DFT results

At the DD-PBE0 on HSE06 geometries level, a nearest-neighbor Ca_Al–V_N pair in wurtzite AlN (charge -1, spin 1/2, about C1 symmetry, nucleus: N with 4 Al at 1.86 to 1.91 Å, 4.91 Å from the atom with the most spin) shows a ¹⁴N Fermi contact hyperfine constant of 22.6 MHz, a ¹⁴N dipolar HFCC A_dip (A∥ = A_iso + 2A_dip) of 2.29 MHz, a ¹⁴N NQCC of 0.15 MHz and a Voronoi spin population of the atom of 0.053 electrons.